First-principles data

According to transition-state theory on HSE06-D3(BJ)//r2SCAN+rVV10, the reaction O-InMe2* + H2O + H2O → O-InMe(OH)* + CH4 + H2O (co-reactant's ligand exchange; following O-H* + InMe3 → O-InMe2* + CH4; the grafted In is bonded to one O and one OH of the surface) on α-cristobalite SiO₂(101) with single silanols (one OH per surface Si) at 4.9 per nm² (surface cell area 1.63 nm²) (remark: r2SCAN+rVV10 missed its lab check on barriers) has a log10(k/s⁻¹) from the adsorbed state at 100 °C of -1.4, a log10(k/s⁻¹) from the adsorbed state at 200 °C of 1.7, a log10(k/s⁻¹) from the adsorbed state at 300 °C of 3.6 and a log10(k/s⁻¹) from the adsorbed state at 400 °C of 5.0.

According to transition-state theory on r2SCAN+rVV10, the etch step *In + *PH + HF(g) + H2O(g) → *In-F + *PH-H + H2O(g) (HF splitting its H-F bond over In and PH, with H2O as the proton's relay) on InP(100)-(2×2), ending in P dimers with one H each (surface unit cell of 1.39 nm²) (remark: not checked against measurements) has a log10(k/s⁻¹) from the adsorbed state at 25 °C of 0.2, a log10(k/s⁻¹) from the adsorbed state at 250 °C of 5.0 and a log10(k/s⁻¹) from the adsorbed state at 600 °C of 7.6.